DFT results

Crystal, Space group, Functional, Result
CaCu4As2, P42/mnm, DFT (r2SCAN), formation enthalpy -0.42 eV/atom
CsRbTcO4, P21/m, r2SCAN shifted to the HSE06 gap, refractive index extrapolated to infinite wavelength 1.81; high-frequency dielectric constant 3.28; refractive index at 589 nm 1.80; long-wavelength birefringence 0.049; Δn at 589 nm 0.142; threshold energy for direct absorption of 1 per micrometer 1.85 eV
Li2TiV2O6, P-1, hybrid DFT (HSE06), maximum absolute site-projected moment within V spheres 1.49 Bohr magnetons
YZn2Sn2, Cmcm, DFT (r2SCAN), shear modulus 38.7 GPa; elastic modulus 97.9 GPa; Poisson's ratio 0.27; crystal density 7.14 g/cm^3; bulk modulus (K) 69.4 GPa; universal elastic anisotropy index 0.27
Mg2GaSbN4, Pmn21, DFT (r2SCAN), bulk modulus 143 GPa
K5ClF4, R-3m, hybrid DFT (HSE06), calculated bandgap energy 6.06 eV
CrRh4AuGa2, P4/mmm, DFT (r2SCAN), density of states at the Fermi level with spin-orbit coupling 0.37 per eV per atom
TiV2Mo3B4, Amm2, DFT (r2SCAN), magnitude of the V quadrupole coupling constant 0.122 MHz; V NQR frequency ν_NQR (highest line) 0.024 MHz